At the r2SCAN level, fcc Cu Σ9 (221)[1-10] symmetrical tilt grain boundary with Pb impurity (replacing Cu at the most compressed boundary site, coverage of one solute atom per 0.77 nm²) (remark: this method missed its lab check) shows a segregation energy relative to a substitutional site in bulk Cu (negative = favorable segregation) of 0.09 eV.